| formula | system | functional | mean radial shift ⟨Δr⟩ of the defect's first neighbours (negative if inward) [Å] | max. displacement of host atoms [Å] |
|---|---|---|---|---|
| CuAu-I GaAlAs2 | Va_As^{0}, 64-site supercell | DFT (LDA) | -0.304 | 0.323 |